compound	space group	case	functional	lowest optical phonon at the zone centre (negative if imaginary) [cm⁻¹]
Sr2PbZrO6	Fm-3m	under 5 GPa	r2SCAN	-198.6